With r2SCAN+rVV10, we obtain for NaLaRhH6 (F-43m) a total magnetic moment per atom of 0.0 μ_B/atom.
With DD-RSH-CAM with spin-orbit coupling, we obtain for AsGa$_{3}$Se$_{2}$ (P3m1, trigonal) a theoretical bandgap difference (lowest direct − fundamental, DD-RSH-CAM) of 0.00 eV.
With r²SCAN, we obtain for sodium rhodium hydride (NaRh$_{2}$H$_{2}$) (I4/mmm, tetragonal) (remark: the magnetic order is undecided) a max. atomic moment of 0.43 μ_B, a saturation magnetisation μ_0M_s of 0.00 T, a Fermi-level spin polarization magnitude of 0.0 % and an energy advantage of parallel spin alignment over the best alternative arrangement of -0.5 meV per magnetic atom.
Calculations on AgISn$_{4}$Te$_{4}$ (P3m1, trigonal) with r2SCAN+rVV10 yield a mass density of 6.22 g/cm³ and a cohesive energy per atom of 3.11 eV atom⁻¹.
Calculations on Heusler Cu$_{2}$InMn with GGA-PBEsol yield a mean current spin polarization ⟨P⟩ (e-ph scattering only) of 72 %, a phonon-limited current spin polarization P, maximized over direction of 72 %, a magnitude of the mean spin polarization P of the phonon-limited conductivity of 72 % and an e-ph-limited resistivity at 300 K, minimised over current direction of 9.02 μΩ·cm.
With r2SCAN+rVV10, we obtain for Sb$_{2}$SnTe (R3m, rhombohedral) a −ε$_{1}$/ε$_{2}$ at 633 nm of 0.00, a power reflection coefficient at 633 nm of 64 %, a luminous transmittance in daylight (10 nm film) of 11 %, a reflectivity difference ΔR between polarisations at λ = 633 nm of 9 points, an imaginary part of the interband dielectric function averaged over 800–2500 nm of 37.4 and a ⟨σ$_{abs}$⟩/V over the 700–1350 nm band for a small sphere in H₂O of 2.2 μm² per μm³.
With HSE06, we obtain for lithium aluminum fluoride (LiAlF$_{4}$) (Cccm, orthorhombic) a theoretical band gap of 9.8 eV.
Calculations on lutetium yttrium sulfide (LuYS$_{3}$) (Imm2, orthorhombic) with r2SCAN+rVV10 yield a volume of 25 Å3/atom.
Calculations on WOF2 (C2/m) with r2SCAN+rVV10 yield a photon-energy span of the optically clear window above the lowest-lying plasmon mode of 1.01 eV, a width of the photon-energy interval showing hyperbolic behaviour of 2.21 eV, a CIELAB chroma of 3, a CIE L* of 74, an a* of 0.00 and a yellowness (b*) of -3.
With r²SCAN, we obtain for calcium lead sulfide (CaPb$_{2}$S$_{3}$) (P$\bar{3}$m1, trigonal) (remark: without LO-TO splitting) a highest optical phonon frequency at Γ of 268 cm-1.
With DD-r2SCANH with spin-orbit coupling, we obtain for Cs$_{2}$GeSe$_{4}$ (C2/m, monoclinic) a theoretical band gap of 3.3 eV.
With GGA-PBEsol, we obtain for the Zr-Nb-Mo-Al compound Zr$_{2}$Nb$_{2}$MoAl (Ama2, orthorhombic) a volume of 18 Å3/atom.